First-principles data

diamond cubic Si (Fd-3m), N on Si's site next to interstitial O, charge +1, Cs symmetry, local vibrational mode: the 2nd highest of 3 | PBEsol at r2SCAN's lattice | ω_harm (64-site cell, 1 k-point) 620 cm^-1
hydroxylated α-Al2O3(0001), with 15.3 bridging OH per nm², gain peak (mostly the bend of OH bonded to two Al and Mo) in the infrared difference spectrum (after less before, reacting groups only, field normal to the surface, 20 cm-1 line width) of the step O-H* + MoOCl4 → O-MoOCl3* + HCl, 1.4 nm² cell | r2SCAN+rVV10 (remark: such values missed their lab check in r2SCAN+rVV10; the product may have lower forms) | harmonic vibrational wavenumber ν̃ 1147 cm^-1
β-phase Si₃N₄ (0001) surface with areal densities of 6.0 OH/nm² and 6.0 NH/nm², band of the Si-O stretch of OH bonded to Si (mixed with the antisymmetric Si-N stretch of NH bonded to two Si; motion of the slab's own bonds; 15 modes per cell), A_cell = 1.5 nm² | rev-vdW-DF2 (remark: such values missed their lab check in r2SCAN+rVV10) | harmonic freq. (intensity-weighted avg.) 909 cm^-1
4H-SiC, O at an interstitial site next to Mg substituting for Si (Oᵢ–Mg_Si), 4H polytype, charge -2, C1 symmetry, local vibrational mode: the 2nd highest of 2 found about its light atoms, mostly of atoms other than the defect's O | r2SCAN meta-GGA | ω_harm 1099 cm^-1 | ¹⁸O-labelled mode wavenumber in the harmonic approximation (label replacing the ¹⁶O of the defect) 1095 cm^-1 | harmonic frequency with ¹³C replacing one ¹²C atom 1.41 Å from the defect's O 1067 cm^-1
HfO2 (Pca21), Al on Hf's site next to Si on Hf's site, charge -3, C1 symmetry, local vibrational mode: the 2nd highest of 2 | RPBE at r2SCAN's lattice (remark: its lab check passed, but had no case like this; may lie within the host's longitudinal optical band) | ω_harm 774 cm^-1
amorphous SiO₂ surface carrying 4.1 × 10¹⁴ OH/cm², band of the antisymmetric C-H stretch of CH3 bonded to Si (4 modes per cell) at the reacting site after the step O-H* + SiMe3(NMe2) → O-SiMe2(NMe2)* + CH4, A_cell = 1.5 nm² | r2SCAN+rVV10 (remark: such values missed their lab check in r2SCAN+rVV10; one small patch, and a learned potential made the glass; noisy force constants; the product may have lower forms) | harmonic freq. (intensity-weighted avg.) 3111 cm^-1 | fundamental frequency in the Morse oscillator model 2984 cm^-1 | harmonic wavenumber ν̃ of the deuterated analogue (D instead of H) 2301 cm^-1
ZrHfO₄ (Pc), H at an interstitial site next to Si substituting for Hf (Hᵢ–Si_Hf), polar orthorhombic phase, Hf and Zr in alternate (001) planes, charge -1, C1 symmetry, local vibrational mode: the highest of 6, mainly a stretch of Si-H | RPBE at r2SCAN's lattice | ω_harm 2682 cm^-1
gaseous NbF2⁻, triplet, anion of: niobium difluoride | ωB97X-D3(BJ) | harmonic vibrational frequency of mode 1 of 4 (ascending order) 60 cm^-1 | harmonic vibrational frequency of mode 2 of 4 (ascending order) 65 cm^-1 | harmonic vibrational frequency of mode 3 of 4 (ascending order) 574 cm^-1 | harmonic vibrational frequency of mode 4 of 4 (ascending order) 602 cm^-1
baddeleyite (ZrO₂), H at an interstitial site next to C substituting for O (Hᵢ–C_O), charge +3, at a 3-fold site of O, C1 symmetry, local vibrational mode: the highest of 5, mainly a stretch of C-H | HSE06 at r2SCAN's lattice | ω_harm 3123 cm^-1
InGaZnO4 (P2/m), N on O's site next to a vacancy of In, Ga and Zn ordered in rows, charge +2, C1 symmetry, local vibrational mode: the 2nd highest of 3, an asymmetric O-N-O stretch | r2SCAN meta-GGA (remark: its lab check passed, but had no case like this) | ω_harm 1178 cm^-1 | harmonic frequency ω with nitrogen-15 substituted for the defect's nitrogen-14 atom 1153 cm^-1
β-Ga₂O₃ (C2/m), Ca substituting for Ga next to C substituting for O (Ca_Ga–C_O), charge 0, at a 6-fold site of Ga and a 3-fold site of O, C1 symmetry, local vibrational mode: the only one, mainly a stretch of O-C | PBEsol at r2SCAN's lattice (remark: its lab check passed, but had no case like this) | ω_harm 1025 cm^-1
h-BN, H at an interstitial site (Hᵢ), at the measured lattice, charge -1, C3v symmetry, local vibrational mode: the only one, mainly a stretch of B-H | HSE06 hybrid DFT | ω_harm 2594 cm^-1